Calculated properties

G0W0@r2SCAN+U with spin-orbit coupling run on BaFeTeO6 [P312], start: r²SCAN+U finished: band gap by G0W0 from r2SCAN+U with spin-orbit coupling = 1.62 eV, splitting of the conduction edge between the spins by G0W0 from r2SCAN+U with spin-orbit coupling = 1.13 eV